formula, case, theory, remark, result
bare (100) face of TiN, "(ethylcyclopentadienyl)(pyrrolyl)ruthenium adsorbed on a full inhibitor layer of bis(dimethylamino)dimethylsilane (bound by SiMe2(NMe2)2 → SiC4H12N* + C2H6N*; 1.1 per nm²), 1.78 nm² cell, gas at 10 Pa", transition-state theory on rev-vdW-DF2//r2SCAN+rVV10, not checked against measurements; its electronic state is in doubt; with estimated vibrations, "log₁₀ of the equilibrium fractional surface coverage of the undissociated molecule at 250 °C, reactions excluded -9.7"
a-SiO2 (4.1 OH/nm²), "MoCl5 adsorbed on a full inhibitor layer of (dimethylamino)dimethyl(octyl)silane (bound by SiMe2(nOct)(NMe2) + H* → SiC10H23* + C2H7N; 2.8 per nm²), less one molecule per cell,, 1.45 nm² cell, gas at 10 Pa", transition-state theory on HSE06-D3(BJ)//r2SCAN+rVV10, not checked against measurements; a better pose may have been missed; one patch of a glass that a learned potential made; the reference layer relaxed to a lower form; the slab has a lower form; with estimated vibrations, "log₁₀ of the equilibrium fractional surface coverage of the undissociated molecule at 400 °C, reactions excluded -7.9"
bare Ru(0001), "bis(ethylcyclopentadienyl)ruthenium adsorbed on a full inhibitor layer of octylphosphonic acid (bound by OctPO3H2 → PC8H18O3* + ½ H2; 5.7 per nm²), 1.57 nm² cell, gas at 10 Pa", transition-state theory on optB88-vdW//r2SCAN+rVV10, not checked against measurements; with estimated vibrations, "log₁₀ of the equilibrium fractional surface coverage of the undissociated molecule at 250 °C, reactions excluded -8.9"
clean molybdenum (110) surface, "MoF6 adsorbed on a full inhibitor layer of butanethiol (bound by BuSH → C4H9S* + ½ H2; 5.9 per nm²), less one molecule per cell,, 1.54 nm² cell, gas at 10 Pa", transition-state theory on rev-vdW-DF2//r2SCAN+rVV10, not checked against measurements; with estimated vibrations, "log₁₀ of the equilibrium fractional surface coverage of the undissociated molecule at 400 °C, reactions excluded -0.2"
a-MoO3 surface (4.1 OH nm⁻²) representing the native oxide of molybdenum, "MoCl5 adsorbed on a full inhibitor layer of (dimethylamino)trimethylsilane (bound by SiMe3(NMe2) + H* → SiC3H9* + C2H7N; 2.7 per nm²), less one molecule per cell,, 1.46 nm² cell, gas at 10 Pa", transition-state theory on rev-vdW-DF2//r2SCAN+rVV10, not checked against measurements; one patch of a glass that a learned potential made; with estimated vibrations, "log₁₀ of the equilibrium fractional surface coverage of the undissociated molecule at 400 °C, reactions excluded -6.7"
a-HfO2 (6.7 OH/nm²), "tetrakis(dimethylamido)hafnium adsorbed on a full inhibitor layer of benzoic acid (bound by PhCOOH + OH* → C7H5O2* + H2O; 5.0 per nm²), 1.19 nm² cell, gas at 10 Pa", transition-state theory on rev-vdW-DF2//r2SCAN+rVV10, not checked against measurements; one patch of a glass that a learned potential made; with estimated vibrations, "log₁₀ of the equilibrium fractional surface coverage of the undissociated molecule at 250 °C, reactions excluded -9.8"
clean copper (100) surface, "MoCl5 adsorbed on a full inhibitor layer of aniline (bound by aniline → C6H6N* + ½ H2; 3.9 per nm²), less one molecule per cell,, 1.01 nm² cell, gas at 10 Pa", transition-state theory on rev-vdW-DF2//r2SCAN+rVV10, "not checked against measurements; the inhibitors move aside, over an unknown barrier; with estimated vibrations", "log₁₀ of the equilibrium fractional surface coverage of the undissociated molecule at 400 °C, reactions excluded 0.0"
amorphous WO3 with 4.1 OH/nm² (model of the native oxide on W), "tricarbonyl(trimethylenemethane)ruthenium adsorbed on a full inhibitor layer of 3-hexyne (bound by hexyne + H* → C6H11*; 2.7 per nm²), 1.46 nm² cell, gas at 10 Pa", transition-state theory on HSE06-D3(BJ)//r2SCAN+rVV10, not checked against measurements; one patch of a glass that a learned potential made; with estimated vibrations, "log₁₀ of the equilibrium fractional surface coverage of the undissociated molecule at 250 °C, reactions excluded -7.8"
bare a-Al2O3, "bis(ethylbenzene)molybdenum adsorbed, 1.11 nm² cell, gas at 10 Pa", transition-state theory on HSE06-D3(BJ)//r2SCAN+rVV10, not checked against measurements; crowded by its periodic images; includes a rearrangement of the surface; one patch of a glass that a learned potential made, "log₁₀ of the equilibrium fractional surface coverage of the undissociated molecule at 250 °C, reactions excluded 0.0"
clean tungsten (110) surface, "(diisopropylamino)silane adsorbed on a full inhibitor layer of butanethiol (bound by BuSH → C4H9S* + ½ H2; 6.1 per nm²), less one molecule per cell,, 1.48 nm² cell, gas at 10 Pa", transition-state theory on r2SCAN+rVV10, not checked against measurements; the reference layer relaxed to a lower form; with estimated vibrations, "log₁₀ of the equilibrium fractional surface coverage of the undissociated molecule at 250 °C, reactions excluded -9.7"
clean cobalt (0001) surface, "H2 adsorbed on a full inhibitor layer of 3-hexyne (bound by hexyne → C6H9* + ½ H2; 3.4 per nm²), 1.47 nm² cell, gas at 10 Pa", transition-state theory on rev-vdW-DF2//r2SCAN+rVV10, r2SCAN+rVV10 missed its lab check on layers' densities and losses, "log₁₀ of the equilibrium fractional surface coverage of the undissociated molecule at 250 °C, reactions excluded -7.0"